Calculated properties

sigma-5 (310)[001] symmetric tilt grain boundary in fcc Rh with Sn impurity, substituting on the most compressed Rh site, one solute atom per 0.91 nm²; r2SCAN meta-GGA (remark: this method missed its lab check); segregation energy from a substitutional site in bulk Rh (negative if bound): -0.09 eV